First-principles data

Calculations on Ta5N6 in P63/mcm, No. 193 with r²SCAN yield an average Bader atomic charge, Ta of 2.05 e and an average Bader atomic charge, N of -1.71 e.